| Crystal | Case | Method | Remark | Quadrupole coupling C_Q of ⁶⁷Zn [MHz] |
|---|---|---|---|---|
| amorphous InGaZnO4 of low density (5.53 g/cm³) | Zn atom (bonded to 4 O at 1.96 to 2.03 Å), defect-free, quenched sample 5 | HSE06 on r2SCAN geometries | such values missed their lab check; a learned potential made the glass | 14.7 |